A Ga atom (bonded to 5 O at 1.87 to 2.04 Å) in low-density amorphous InGaZnO4 (4.75 g/cm³) (defect-free, melt-quenched sample 1) was studied in HSE06 on r2SCAN geometries (remark: such values missed their lab check; a learned potential made the glass), where its quadrupole coupling C_Q of ⁷¹Ga equals 6.6 MHz.